First-principles data

| Crystal | Symmetry | Theory | Remark | Result |
|---|---|---|---|---|
| SrY2Mg3 | P4/mmm | r2SCAN | - | Sr-site V_zz -4.20 ×10²¹ V/m²; η_Q(Sr) 0.00; Sr NQCC (absolute value) 31.0 MHz; highest nuclear quadrupole resonance frequency of strontium 5.16 MHz; Y-site V_zz 2.93 ×10²¹ V/m²; η_Q(Y) 0.00 |
| CaFeSiO5 | C2/c | r2SCAN+U | - | number of electrons in occupied 3d states per Fe atom 5.6; DOS-weighted average of E − E_VBM over occupied Fe 3d states -5.65 eV; number of electrons in occupied 3p states per Si atom 0.9; DOS-weighted average of E − E_VBM over occupied Si 3p states -4.01 eV; number of electrons in occupied 2p states per O atom 5.1; DOS-weighted average of E − E_VBM over occupied O 2p states -2.56 eV |
| Tl2YInCl6 | R3 | r2SCAN+rVV10 | - | E_form -1.75 eV/atom |
| MgZrP2 | R-3m | r2SCAN | - | real part of the dielectric constant at a wavelength of 633 nm -3.7; Im(ε) at 633 nm 17 |
| Sr2Ca2Mn3TiO12 | Pm | r2SCAN+U | - | d_NN(Mn–O) 1.87 Å; d_NN(Ti–O) 1.92 Å; d_NN(Ca–O) 2.36 Å; d_NN(Sr–O) 2.50 Å |
| Pd7Sb3 | C2/m | r2SCAN | - | Pd 4d partial density of states at the Fermi level per eV per Pd atom 0.31; Sb 5s partial density of states at the Fermi level per eV per Sb atom 0.12; Sb 5p partial density of states at the Fermi level per eV per Sb atom 0.47 |
| Pb4(CO3)Cl6·H2O | P21/m | r2SCAN+rVV10 | - | E(VB) − E(VB−1) 0.01 eV |
| ScMgZr6 | Amm2 | r2SCAN | metallic, and in good metals electrons carry most of the heat | Pugh's ratio B/G 2.09; speed of sound (longitudinal) 4.95 km/s; transverse speed of sound 2.68 km/s; mean sound velocity v_m 2.99 km/s; Debye temp. 311 K; glass limit of κ_lat 0.70 W/mK |